According to r²SCAN, orthorhombic KLi2FeO3 in Cmcm, #63 has a density of 3.11 g/cm³, a ΔE vs. competing phases of 64 meV per atom and an E_coh per atom of 4.27 eV per atom.

Experimentally, InP (F-43m) has a density of 4.81 g/cm³ and a cohesive energy of 3.36 eV per atom (atomisation enthalpy). According to r2SCAN+rVV10, indium phosphide (InP) has a density of 4.75 g/cm³, a ΔE vs. competing phases of -251 meV per atom and an E_coh per atom of 3.45 eV per atom.

According to PBEsol, Fe3SnC in Pm-3m has a density of 9.16 g/cm³, a ΔE vs. competing phases of -24 meV per atom and a total density of states (TDOS) at EF of 0.70 per eV per atom.

According to r²SCAN, rhombohedral rubidium hexafluoroiridate(V) (RbIrF6) in R-3m, #166 has a density of 4.97 g/cm³, a ΔE vs. competing phases of -61 meV per atom and an E_coh per atom of 3.79 eV per atom.